Task: estimate the TASK result for O interstitial near the amorphous SiO2/amorphous InGaZnO4 interface (5.7 Å into the amorphous InGaZnO4 from interface 1, bonded to 1 In + 1 O + 1 Zn at charge +2, bonded to 2 Ga + 1 In + 1 Zn at charge -2) (remark: one site in one model; shallow levels aren't counted; includes a wider rearrangement of the stack; the defect moves or rebonds away from this site; its depth differs with its charge).
Answer: energetically favored charge state with the Fermi level at the top of the valence band of amorphous InGaZnO4 2 e and q at EF = E_CBM of amorphous InGaZnO4 -2 e